With DFT-HSE06, we obtain for MgZnTe2 (space group Pm) a calculated energy gap of 2.5 eV.